First-principles data

According to r²SCAN+rVV10, RuO4 adsorbed on m-HfO$_{2}$($\bar{1}$11) with surface hydroxyls present as bridging OH (2.3 nm⁻²) and terminal OH (2.3 nm⁻²) (1.31 nm² cell) has a shortest oxygen–hafnium distance, from the molecule to the surface of 2.14 angstrom, a shortest ruthenium–oxygen distance, from the molecule to the surface of 2.14 angstrom, a largest Ru-O bond stretch on adsorption of 7 % and a net QTAIM (Bader) charge of the adsorbed species of -0.32 e.